First-principles data

r2SCAN+rVV10 run on (110) ZrRhAs surface (space group No. 216), film 4.3 angstroms in thickness finished: electron affinity = 3.56 eV
HSEsol run on BiInSb2Se6 (space group Cm), sheet, 1 layer (remark: doubtful) finished: electron affinity = 4.63 eV
DFT (PBEsol) run on (010) La2YScO6 surface (space group No. 14), film 5.9 angstroms in thickness finished: electron affinity = 2.10 eV
DFT (r2SCAN) run on (11-20) YSeF surface (space group No. 194), film 7.9 angstroms in thickness finished: electron affinity = 3.17 eV
DFT-LDA run on (100) RbAuSe surface (space group No. 63), film 6.8 angstroms in thickness finished: electron affinity = 2.91 eV
r2SCAN+D3(BJ) run on (010) BaPdO3 surface (space group No. 12), film 5.6 angstroms in thickness finished: electron affinity = 3.14 eV
DFT (PBEsol) run on In2Ga2BAs5 (space group Cm), (010) surface, 4.0 Å film finished: electron affinity = 3.84 eV
HISS+SOC run on Tl2ZrBr6 (space group No. 148), two-dimensional crystal, layer count 1 finished: electron affinity = 3.70 eV
r2SCAN+rVV10 run on MnS2O6F2 (space group No. 147), two-dimensional crystal, 2 ML finished: electron affinity = 2.30 eV
HISS run on ZrSn2S4Se2 (space group No. 12), two-dimensional crystal, 2 ML finished: electron affinity = 5.52 eV
DFT (PBEsol) run on Cd4ZnS5 (space group R3m), (11-20) surface, 6.1 Å film finished: electron affinity = 4.06 eV
hybrid DFT (HSE06) run on (100) LaRhGeO surface (space group No. 129), film 4.1 angstroms in thickness (remark: doubtful: the k-points may have missed a band edge, or a crossing of bands) finished: electron affinity = 3.61 eV
DFT (r2SCAN) run on (100) YSc2N3 surface (space group No. 11), film 5.6 angstroms in thickness finished: electron affinity = 2.69 eV
hybrid DFT (HSE06) run on (001) InHBr surface (space group No. 12), film 8.9 angstroms in thickness finished: electron affinity = 2.49 eV
HISS+SOC run on RaSnF6 (space group R-3), (11-20) surface, 7.6 Å film finished: electron affinity = 3.00 eV
DFT (PBEsol) run on Ga3PAs2 (space group C2), (100) surface, 17.8 Å film finished: electron affinity = 4.20 eV